When Zr7TiCo4 (C2/m) (close pair) is calculated with HSE, the density of states within about 0.4 eV of the Fermi level is 0.784 states/eV per atom.

We ran GGA-PBEsol on ZnCr2Te4 (Fd-3m) and found that its density of states within about 0.4 eV of the Fermi level is 0.233 states/eV per atom, its spin polarisation near the Fermi level is 51.43 % and its largest spin moment on one atom is 3.008 μB.

We ran HSE on WRh3 (P63/mmc) and found that its density of states within about 0.4 eV of the Fermi level is 0.554 states/eV per atom.

We ran r2SCAN+D3(BJ) on the Te_Sn^0 defect (site 2 of 2) in SnPtS3Te (Cm) (cell size N_atoms = 24) and found that its density of states within about 0.4 eV of the Fermi level is 0.123 states/eV per atom.

We ran LDA on the Sn_Ge defect in Ti4Co7Ge6 (Im-3m) (substituted fraction x = 1/12) and found that its density of states within about 0.4 eV of the Fermi level is 0.798 states/eV per atom.

When Fe3CoNi2Ge3 (Amm2) is calculated with GGA-PBEsol, the density of states within about 0.4 eV of the Fermi level is 0.888 states/eV per atom, the spin polarisation near the Fermi level is -68.19 % and the largest spin moment on one atom is 2.316 μB.

When the Sb_S defect (site 2 of 4) in Ta2WMoS8 (P-6m2) (3.12% Sb substitution) is calculated with r2SCAN+D3(BJ), the density of states within about 0.4 eV of the Fermi level is 0.419 states/eV per atom.

When the Na_Mo defect in VMoO5 (P4/n) (substituted fraction x = 1/4) is calculated with vdW-DF-cx, the density of states within about 0.4 eV of the Fermi level is 0.310 states/eV per atom, the spin polarisation near the Fermi level is -24.52 %, the net spin moment of the cell is 0.955 μB and the largest spin moment on one atom is 0.125 μB.

We ran r²SCAN on Ag3SnSe4 (Fmm2) and found that its density of states within about 0.4 eV of the Fermi level is 0.528 states/eV per atom.

We ran BEEF-vdW on the Si_Ga defect in Y2Cu4GaAl3 (P-4m2) (substituted fraction x = 1/4) and found that its density of states within about 0.4 eV of the Fermi level is 0.483 states/eV per atom.

When GaAl3N2As2 (P3m1) is calculated with GGA-PBEsol, the density of states within about 0.4 eV of the Fermi level is 0.131 states/eV per atom.

We ran r²SCAN on Ir substituting for Co (site 2 of 3) in Sr2RuCo3Ge4 (C222) (1 in 9) and found that its density of states within about 0.4 eV of the Fermi level is 0.506 states/eV per atom.